{"compound": "Cd5SeS4", "space_group": "I-4", "method": "HSE06", "calculated bandgap energy [eV]": 1.96}
{"compound": "trigonal Er2Pd3In", "space_group": "P-3m1", "method": "r²SCAN", "volume per atom [Å³/atom]": 19.4}
{"compound": "orthorhombic Y2PtSe", "space_group": "Cmcm", "method": "r²SCAN", "formation energy per atom [eV atom⁻¹]": -1.69}
{"compound": "monoclinic Ca4MnO5", "space_group": "C2/m", "method": "r²SCAN+U", "ρ_calc [g/cm3]": 3.72, "energy above the lowest-energy combination of other phases [meV per atom]": 17}
{"compound": "tetragonal NaLaNb4O12", "space_group": "I4/mmm", "method": "r²SCAN+rVV10", "magnetic moment per atom [μB per atom]": 0.00}
{"compound": "trigonal DySnSbO6", "space_group": "P312", "method": "HSE06", "volume per atom [Å³/atom]": 13.0}
{"compound": "rhombohedral K2Sn2O3(0001) surface", "method": "r²SCAN+rVV10", "surface energy σ [J/m²]": 0.39}
{"compound": "monoclinic Zn3Al2Te6", "space_group": "C2", "method": "r²SCAN", "bulk modulus K [GPa]": 40}
{"compound": "triclinic Pd4Cu5Sb(01-1) surface", "space_group": "P-1", "method": "r²SCAN", "surface energy σ [J/m²]": 1.31}
{"compound": "orthorhombic Mg5Zn6(131) surface", "space_group": "Cmmm", "method": "r²SCAN", "surface energy σ [J/m²]": 0.76}
{"compound": "BaY2S4", "space_group": "Pnma", "method": "r²SCAN", "lattice thermal conductivity κa at 300 K from r2SCAN BTE calculations [W m⁻¹ K⁻¹]": 2.34, "lattice thermal conductivity along the b axis at 300 K (BTE, r2SCAN) [W m⁻¹ K⁻¹]": 4.77, "c-axis lattice thermal conductivity at 300 K from the Boltzmann transport equation with r2SCAN [W m⁻¹ K⁻¹]": 2.31, "phonon MFP at 50% of cumulative κL at 300 K from the Boltzmann transport equation with r2SCAN [nm]": 40.8, "isotopically pure average lattice thermal conductivity at 300 K (r2SCAN, BTE) [W m⁻¹ K⁻¹]": 3.16, "4ph scattering rate Γ_4ph normalised by the total rate for heat-carrying modes at 300 K (BTE with r2SCAN force constants) [%]": 4.3}
{"compound": "monoclinic Zr3CoSi3", "space_group": "C2/m", "method": "r²SCAN", "G [GPa]": 103, "modulus of elasticity [GPa]": 253}
{"compound": "hexagonal CaTa4O11(21-30) surface", "space_group": "P6322", "method": "r²SCAN", "surface energy σ [J/m²]": 1.26}
{"compound": "orthorhombic PrTl2", "space_group": "Cmmm", "method": "r²SCAN, with independent particles", "extinction coefficient k of the film at 365 nm": 2.75, "film refractive index at 365 nm": 1.82}
{"compound": "Co2NbGa", "space_group": "Fm-3m", "system": "gap: HSE06", "method": "r²SCAN, with independent particles", "thickness giving an optical density (OD) of 3 at a wavelength of 193 nm [nm]": 52, "film refractive index at 193 nm": 1.51, "extinction coefficient k of the film at 193 nm": 2.10}
{"compound": "orthorhombic ordered TiGe0.5Si1.5", "space_group": "Pmmn", "method": "phonons alone in r²SCAN, at 300 K", "electron mean free path λ at 300 K (r2SCAN, with any SOC correction) [nm]": 13.9, "ρph(300 K) from r2SCAN with any SOC correction [uOhm cm]": 19.71}